Calculated properties

- amorphous Ga-Zn oxide (Ga:Zn = 5:1), Ga atom (bonded to 4 O; 2.87 Å from the defect) at an O vacancy (charge +2; the missing O was bonded to 3 Ga; nearest metals Ga at 2.1 Å, Ga at 2.6 Å, Ga at 2.7 Å, Ga at 2.9 Å and Ga at 3.8 Å): HSE06 on r²SCAN geometries (remark: such values missed their lab check; a learned potential made the glass; includes a lasting rearrangement of the glass) ⁷¹Ga quadrupolar coupling constant C_Q -17.6 MHz
- amorphous ternary oxide containing indium and gallium in a mole ratio of 1 to 5, Ga atom (bonded to 4 O at 1.79 to 1.91 Å) (the lower in coupling of 2 such), pristine structure from quench run 4: r2SCAN (remark: such values missed their lab check; a learned potential made the glass) ⁷¹Ga quadrupolar coupling constant C_Q 20.2 MHz, η_Q 0.61
- Ga2O3 with an amorphous structure, Ga atom (bonded to 4 O; to 5 O without the defect; 2.10 Å from the defect) at an O vacancy (charge +2; the missing O was bonded to 3 Ga; nearest metals Ga at 1.7 Å, Ga at 2.1 Å, Ga at 2.8 Å, Ga at 3.1 Å and Ga at 3.6 Å): HSE06 on r²SCAN geometries (remark: such values missed their lab check; a learned potential made the glass; includes a lasting rearrangement of the glass) ⁷¹Ga quadrupolar coupling constant C_Q -13.7 MHz
- amorphous ternary oxide containing gallium and zinc in a mole ratio of 2 to 1, Ga atom (bonded to 4 O; 2.70 Å from the defect) at interstitial H (charge -1; as a hydroxyl; nearest metals Ga at 2.5 Å, Zn at 2.5 Å, Zn at 2.5 Å, Zn at 2.6 Å and Ga at 2.7 Å): LAK on r²SCAN geometries (remark: such values missed their lab check; a learned potential made the glass; metals trap two of the electrons; includes a lasting rearrangement of the glass) ⁷¹Ga quadrupolar coupling constant C_Q 10.1 MHz